ZrTiSi (P4/nmm) by SCAN -> density of states within about 0.2 eV of the Fermi level 0.829 states/eV per atom
Nb5Ga (P2/m), uniaxial strain ∥ [100]: -0.75% by PBEsol (remark: doubtful: it relaxed to a cell whose proportions differ from the given one's by over 8%) -> density of states within about 0.2 eV of the Fermi level 0.859 states/eV per atom, energy relative to the unstrained cell 0.490 meV/atom, uniaxial stress, positive in tension -1.004 GPa
YZrNi4Al2 (P-6m2), on the lattice of ScZrNi4Al2 by SG4 -> density of states within about 0.2 eV of the Fermi level 0.708 states/eV per atom
MgLaAuGa (F-43m) by HSE06 (remark: doubtful) -> density of states within about 0.2 eV of the Fermi level 0.383 states/eV per atom
ZnTiGa2 (P4/mmm) by MS2 -> density of states within about 0.2 eV of the Fermi level 0.268 states/eV per atom, mean Fermi velocity 7.228 10⁵ m/s
Nb3Sb (Pm-3n), at 8 GPa by HSE06 (remark: doubtful) -> density of states within about 0.2 eV of the Fermi level 0.210 states/eV per atom
Rh2ZnSi (P4/mmm) by SCAN -> density of states within about 0.2 eV of the Fermi level 0.318 states/eV per atom, mean Fermi velocity 5.870 10⁵ m/s
BaRh2Ga (R-3m) by r2SCAN -> density of states within about 0.2 eV of the Fermi level 0.669 states/eV per atom, mean Fermi velocity 3.864 10⁵ m/s, Drude plasma energy (mean over directions) 3.821 eV, Drude plasma energy (in the basal plane) 4.522 eV, resistivity times mean free path, ρλ (mean over directions) 16.96 10⁻¹⁶ Ω m², resistivity times mean free path, ρλ (in the basal plane) 12.24 10⁻¹⁶ Ω m²